We ran PBEsol on orthorhombic LiCsTe (#62) and found that its enthalpy of formation is -1.04 eV per atom.

We ran LDA on orthorhombic IrCoGe2 (#31) (+2% uniaxial strain along [010]) and found that its DOS within ~0.2 eV of E_F is 0.735 states/eV per atom.

We ran r²SCAN+SOC on monoclinic GaCuAg2F6 (#12) and found that its calculated energy band gap is 1.54 eV.

We ran PBEsol on cubic In3RuBa (#221) and found that its enthalpy of formation is -0.28 eV per atom.

We ran r2SCAN on Cs4ZnP2 (R-3m) (+1.6% biaxial strain in the (0001) plane, other dimensions held) and found that its strain-induced change in total energy is 2.298 meV per atom and its half-trace of the in-plane stress tensor (compression negative) is 0.514 GPa.

When rhombohedral Sn3Ni2Cu4Sb3 (#155) (+2% biaxial strain in the (11-20) plane) is calculated with LDA (remark: doubtful), the strain-induced change in total energy is 7.177 meV per atom.

When monoclinic InYBr6 (#5) is calculated with rVV10, the electron effective mass is 0.55 mₑ.

When monoclinic SnAg5 (#5) is calculated with r2SCAN, the DOS within ~0.2 eV of E_F is 0.277 states/eV per atom.

We ran LDA on rhombohedral ZnYAsS (#166) and found that its cell volume per atom is 20.6 Å³ per atom.

We ran HSE06 on orthorhombic InBPAs (#25) and found that its calculated energy band gap is 0.00 eV.

When rhombohedral Sr2TeBr2 (#166) is calculated with LDA (remark: without LO-TO splitting), the highest-frequency Γ mode without LO–TO splitting is 162 cm^-1.

We ran PBEsol on tetragonal ordered In0.5Ga0.25Al0.25P (#115) and found that its enthalpy of formation is -0.33 eV per atom.

We ran PBEsol on rhombohedral LiAuF6 (#148) (remark: doubtful: two programs disagree under PBEsol) and found that its calculated direct band gap is 2.158 eV.

When LaYLuF3Br6 (Cm) is calculated with rVV10, the isotropic shear modulus μ (Hill approximation) is 14.38 GPa, the aggregate Young's modulus Y (VRH) is 36.19 GPa, the maximum zone-centre phonon frequency ω_max of the modelled cell is 487.4 cm^-1, the energy relative to the composition-weighted average of YLu2F3Br6 and La2YF3Br6 in their C2/m forms is 2.018 meV per atom and the Hill-averaged Poisson ratio is 0.258.

When orthorhombic Al2RuW (#63) is calculated with HSE06, the calculated energy band gap is 0.00 eV.

When tetragonal ordered Mg0.5Cd0.25Zn0.25O (#121) (+2.4% biaxial strain in the (001) plane) is calculated with PBE0-1/3, the calculated direct band gap is 4.451 eV.

When orthorhombic SnPbSeS (#25) (+2% biaxial strain in the (100) plane) is calculated with SevenNet-l3i5 (machine-learned potential), the strain-induced change in total energy is 4.796 meV per atom and the half-trace of the in-plane stress tensor (compression negative) is 1.335 GPa.

We ran MGGAC on tetragonal SnIn2ZnP4 (#121) and found that its electron effective mass is 0.14 mₑ.

We ran HISS on Hf2CSb (P63/mmc) and found that its cell volume per atom is 17.1 Å³ per atom.

When tetragonal AlNi2Ge (#123) is calculated with HSE06, the calculated energy band gap is 0.00 eV.

We ran HSE06 on hexagonal InNbTaC (#187) and found that its lowest optical phonon frequency at Γ (imaginary shown as negative) is 62.23 cm^-1.

When TaMoN2 (P321) is calculated with PET-OMAD-S (machine-learned potential), the cell volume per atom is 10.9 Å³ per atom.

We ran r2SCAN on CuPt-type In0.5Ga0.5As and found that its E − E(P3m1) is -10.35 meV per atom.

When MoSbAs (C2/m) is calculated with PET-MAD-S 1.6 (machine-learned potential), the lowest optical phonon frequency at Γ (imaginary shown as negative) is 103.7 cm^-1.